* InGaZnO4 in the amorphous phase, O atom (of a hydroxyl; neighbours Ga at 1.95 Å (which has 4 O), Ga at 1.95 Å (5 O); H at 0.976 Å; 0.98 Å from the defect) at interstitial H (charge -1; as a hydroxyl; nearest metals Ga at 2.4 Å, Ga at 2.5 Å, Zn at 2.8 Å, Ga at 2.9 Å and Ga at 3.1 Å): LAK ΔSCF on r2SCAN geometries (remark: a learned potential made the glass; metals trap two of the electrons, and in HSE06 such forms are almost never as stable as charge +1; without the cell's charged background, about 0.2 eV higher per unit of positive charge) O 1s core-level binding energy shift relative to the O average in the defect-free film 2.33 eV